| Crystal | Space group | System | Method | Remark | Result |
|---|---|---|---|---|---|
| CuAu-I ordered InGaAs2 | P-4m2 | defect pair of the hydrogen interstitial and the hydrogen interstitial, In and Ga in alternate (001) planes (the real alloy is mostly random), charge 0, atom: As with 2 Ga at 2.46 to 2.51 Å and 2 In at 2.65 Å, 2.6 Å from the defect | r2SCAN ΔSCF | such values missed their lab check; one k-point can split like atoms by about 0.3 eV | EB(As 3d) − EB(As 3d, perfect crystal) -0.03 eV; initial-state component of the arsenic 3d XPS chemical shift, referenced to the defect-free host -0.01 eV; ΔEB(As 3d) due to final-state effects (vs. the pristine host) -0.02 eV |
| cubic BAs | F-43m | substitutional tin impurity at the boron site, charge +1, atom: As with 3 B at 2.05 Å and 1 Sn at 2.43 Å, 2.4 Å from the defect | PBEsol ΔSCF on r2SCAN geometries | such values missed their lab check | EB(As 3d) − EB(As 3d, perfect crystal) 0.45 eV |
| GaAs | - | defect pair of a substitutional oxygen impurity at the arsenic site and the hydrogen interstitial, charge 0, atom: As with 4 Ga at 2.43 to 2.44 Å, 3.3 Å from the defect | r2SCAN ΔSCF | such values missed their lab check; one k-point can split like atoms by about 0.3 eV | EB(As 3d) − EB(As 3d, perfect crystal) -0.12 eV; initial-state component of the arsenic 3d XPS chemical shift, referenced to the defect-free host -0.15 eV; ΔEB(As 3d) due to final-state effects (vs. the pristine host) 0.03 eV |
| As-terminated In0.5Ga0.5As(001)/Al2O3 heterostructure | - | As atom (bonded to 1 H at 1.50 Å, 1 As at 2.48 Å, 1 Ga at 2.57 Å and 1 In at 2.66 Å; 1.4 Å into the In0.5Ga0.5As from the interface) in a stack | HSE06 ΔSCF | atoms' shifts narrowly missed their lab check; one small model of the interface; the alloy is an ordered stand-in | ΔBE(As 3d) vs. the In0.5Ga0.5As interior mean 1.03 eV |
| Ge | - | defect pair of a substitutional arsenic dopant and the oxygen interstitial, at the measured lattice, charge +1, atom: As with 4 Ge at 2.44 to 2.50 Å and 1 O at 2.85 Å, part of the defect | r2SCAN ΔSCF | such values missed their lab check; one k-point can split like atoms by about 0.3 eV | As 3d core-level binding energy shift relative to substitutional As on the Ge site in charge state +1 -0.15 eV; As 3d BE shift due to initial-state effects, relative to the As-on-Ge defect at q = +1 -0.16 eV; core-hole screening contribution to the As 3d binding-energy shift with respect to substitutional As_Ge with charge +1 0.01 eV |
| 4H-SiC | P63mc | defect pair of a substitutional arsenic impurity at the silicon site and a carbon-site vacancy, 4H polytype, charge +1, on the C site with 4 Si at 1.88 to 1.90 Å and the Si site with 4 C at 1.89 to 1.90 Å, atom: As with 3 C at 1.97 Å, part of the defect | PBEsol ΔSCF on r2SCAN geometries | such values missed their lab check | As 3d core-level binding energy shift relative to substitutional As on the Si site in charge state +1 -1.38 eV |
| Ga-terminated GaAs(001)/HfO2 heterostructure | - | As atom (bonded to 4 Ga at 2.38 to 2.44 Å; 2.2 Å into the GaAs from the interface) in a stack | PBEsol ΔSCF on HSE06 geometries | atoms' shifts narrowly missed their lab check; one small model of the interface | ΔBE(As 3d) vs. the GaAs interior mean -0.22 eV; initial-state (IS) term of the As 3d core-level shift (CLS) with the mean line inside the GaAs set to zero -0.33 eV; As 3d final-state shift vs. the mean BE inside the GaAs layer 0.11 eV |
| ZnO | - | substitutional arsenic impurity at the zinc site, charge +1, atom: As with 3 O at 1.84 Å, part of the defect | r2SCAN ΔSCF | such values missed their lab check | As 3d core-level binding energy shift relative to substitutional As on the Zn site in charge state +3 -2.10 eV; As 3d BE shift due to initial-state effects, relative to the As-on-Zn defect at q = +3 -2.36 eV; core-hole screening contribution to the As 3d binding-energy shift with respect to substitutional As_Zn with charge +3 0.26 eV |
| pseudomorphic Al0.25Ga0.75As on GaAs(001) | - | As atom (bonded to 1 Al at 2.45 Å and 3 Ga at 2.46 Å; 0.7 Å into the GaAs from the interface) in a stack | HSE06 ΔSCF | atoms' shifts narrowly missed their lab check; one small model of the interface; the alloy is an ordered stand-in | ΔBE(As 3d) vs. the GaAs interior mean -0.05 eV |
| Si | - | defect pair of a substitutional arsenic dopant and the nitrogen interstitial, charge 0, atom: As with 4 Si at 2.38 to 2.76 Å, part of the defect | HSE06 ΔSCF on r2SCAN geometries | such values missed their lab check; one k-point can split like atoms by about 0.3 eV | As 3d core-level binding energy shift relative to substitutional As on the Si site in charge state +1 -1.08 eV |
| AlAs | - | substitutional germanium impurity at the aluminum site, charge +1, atom: As with 1 Ge at 2.46 Å and 3 Al at 2.49 Å, 2.5 Å from the defect | r2SCAN ΔSCF | such values missed their lab check | EB(As 3d) − EB(As 3d, perfect crystal) 0.72 eV; initial-state component of the arsenic 3d XPS chemical shift, referenced to the defect-free host 0.85 eV; ΔEB(As 3d) due to final-state effects (vs. the pristine host) -0.13 eV |
| fully strained In0.5Ga0.5P epilayer on GaAs(001) | - | As atom (bonded to 4 Ga at 2.45 to 2.46 Å; 2.1 Å into the GaAs from the interface) in a stack | PBEsol ΔSCF on HSE06 geometries | atoms' shifts narrowly missed their lab check; one small model of the interface; the alloy is an ordered stand-in | ΔBE(As 3d) vs. the GaAs interior mean 0.00 eV; initial-state (IS) term of the As 3d core-level shift (CLS) with the mean line inside the GaAs set to zero -0.01 eV; As 3d final-state shift vs. the mean BE inside the GaAs layer 0.01 eV |